Computed values

YOsPO (space group No. 129) by HSE06 -> calculated band gap with SOC 0.00 eV
BaPtGaAl2 (space group I4mm) by r2SCAN -> calculated band gap with SOC 0.00 eV
Ir₃PtGe₆ (space group No. 146) by r2SCAN -> calculated band gap with SOC 0.00 eV
Sr₂Pd₂Sn (space group No. 43) by HSE06 -> calculated band gap with SOC 0.00 eV
Pd₂CuAu₃In₃ (space group No. 189) by r2SCAN -> calculated band gap with SOC 0.00 eV
Y2PI2 (space group P-3m1) by r²SCAN+rVV10 -> calculated band gap with SOC 0.00 eV
La₄SnS₃ (space group No. 139) by r²SCAN+rVV10 -> calculated band gap with SOC 0.00 eV
TaRhAl₂ (space group No. 123) by r2SCAN -> calculated band gap with SOC 0.00 eV
YSbAs₂ (space group No. 6) by HSE06 -> calculated band gap with SOC 0.00 eV
Ba₄Pd₂Pt (space group No. 122) by r2SCAN -> calculated band gap with SOC 0.00 eV
Sc₃Ir₅B₂ (space group No. 127) by r2SCAN -> calculated band gap with SOC 0.00 eV
Pt₂InBi (space group No. 187) by HSE06 -> calculated band gap with SOC 0.00 eV
Ca2Pd9Bi (space group P4/mmm) by r2SCAN -> calculated band gap with SOC 0.00 eV
Ti₂VAuC (space group No. 123) by r2SCAN -> calculated band gap with SOC 0.00 eV
Cs₄Bi₂CuCl₁₂ (space group No. 12) by HSE06 -> calculated band gap with SOC 1.92 eV
EuGeTeO₆ (space group No. 149) by r2SCAN -> calculated band gap with SOC 0.00 eV
SrPt2Bi2 (space group P21/m) by HSE06 -> calculated band gap with SOC 0.00 eV; vs experiment: SrPt2Bi2 (CaBe2Ge2 type, P4/nmm): band gap 0 eV (a metal, no gap)
Cm₄Rh₃Cu (space group No. 25) by r2SCAN -> calculated band gap with SOC 0.00 eV
CaSn₂P₂ (space group No. 166) by HSE06 -> calculated band gap with SOC 0.00 eV
Ti12Al3Sn (space group Pmmm) by r2SCAN -> calculated band gap with SOC 0.00 eV
AgInSbS₄ (space group No. 74) by HSE06 -> calculated band gap with SOC 0.00 eV
GaGePo (space group No. 166) by r²SCAN+rVV10 -> calculated band gap with SOC 0.00 eV
Sc₂HfS₄ (space group No. 65) by r2SCAN -> calculated band gap with SOC 0.00 eV
AuGeS (space group No. 31) by HSE06 -> calculated band gap with SOC 0.00 eV